DFT (r2SCAN) run on TaNbCN in Pmm2, (2,2) superlattice finished: calculated bandgap energy = 0.00 eV
optB86b-vdW run on ordered W0.75Mo0.25 in P42/mmc (remark: doubtful: it includes the strain energy of another functional's geometry) finished: enthalpy of formation = 0.09 eV atom⁻¹
PBE+D3(BJ) run on ordered MoS1.5Se0.5 in P3m1 finished: εs = 13.5
PBE+D3(BJ) run on InSe, sheet, two layers, parallel, Se over a hollow finished: ionization potential = 5.63 eV
DFT-LDA run on ordered Ta0.5Nb0.5N in P-6m2 finished: atomic volume = 10.5 Å³/atom
rev-vdW-DF2 run on TaS2, sheet, two layers, parallel, S over Ta finished: work function = 6.13 eV
r2SCAN+rVV10 run on TiAlW4 in Cmmm, 1 + 1 superlattice finished: DOS near EF (about ±0.4 eV) = 0.624 states/eV per atom
PBE+D3(BJ) run on MoSSe, sheet, bilayer, parallel stacking, S above a hollow site finished: bilayer binding energy = 0.512 J/m2
DFT (PBEsol) run on CoCl2, sheet, two layers, parallel, Cl over a deeper Cl (remark: doubtful: the gap is so narrow that the bands may be crossed or inverted) finished: calculated bandgap energy = 0.04 eV
WC run on HfScN2 in P4/mmm, (1,1) superlattice finished: DOS near EF (about ±0.4 eV) = 0.206 states/eV per atom
DFT (PBE) run on PtNiSi2 in Pmc21 finished: unit cell dimension a = 3.475 Å, b = 5.861 Å, lattice parameter c = 5.409 Å, calculated density = 9.344 g/cm3, average nearest-neighbor distance ⟨dNN⟩ = 2.338 Å, mean bond length at the Ni site for 10-fold coordination = 2.548 Å
DFT (PBE) run on HfTiTa2N4 in Pmm2, 1 + 1 superlattice finished: DOS near EF (about ±0.4 eV) = 0.407 states/eV per atom
DFT (PBE) run on WSSe, sheet, two layers, parallel, S over W finished: calculated Eg (direct) = 1.236 eV
DFT (r2SCAN) run on MoSeTe, sheet (remark: doubtful) finished: ionization potential = 5.68 eV
LAK run on ordered Si0.5Ge0.5 in I-4m2, (3,3) superlattice finished: atomic volume = 22.1 Å³/atom
r2SCAN+rVV10 run on MnFe3Ni3Co in Amm2, (1,1) superlattice finished: calculated bandgap energy = 0.00 eV
DFT-LDA run on ZnSnO2 in P4/nmm, (2,2) superlattice finished: CBM effective mass = 0.31 mₑ
DFT (r2SCAN) run on Ni2SnBi in P-6m2, (3,3) superlattice finished: calculated density = 10.23 g/cm3, average nearest-neighbor distance ⟨dNN⟩ = 2.593 Å, unit cell dimension a = 4.018 Å, lattice parameter c = 15.49 Å, mean bond length at the Bi site for 6-fold coordination = 2.678 Å, mean bond length at the Sn site for 6-fold coordination = 2.633 Å
DFT (PBE) run on GeSiO4 in Pmn21 finished: hole effective mass (harmonic mean over directions) = 1.297 mₑ
PBE+D3(BJ) run on Bi2Te2Se, sheet, two monolayers stacked with a 180° twist, tellurium above tellurium finished: unit cell dimension a = 4.260 Å, average nearest-neighbor distance ⟨dNN⟩ = 3.047 Å, thickness d from the bottommost to the topmost atom = 18.30 Å, spacing d between monolayer centers in the bilayer = 11.03 Å
MS2 run on Ag2CuIn in Pmm2 (remark: doubtful: it includes the strain energy of another functional's geometry) finished: enthalpy of formation = 0.04 eV atom⁻¹
DFT (PBEsol) run on ordered GeS0.5Se0.5 in Cm finished: mean bond length at the Se site for 6-fold coordination = 2.780 Å
PET-MAD-S 1.6 (machine-learned potential) run on Li2BaSi in Pmmn finished: enthalpy of formation = -0.35 eV atom⁻¹
DFT (PBEsol) run on ordered Hf0.5Zr0.5 in P-3m1, (2,2) superlattice finished: calculated bandgap energy = 0.00 eV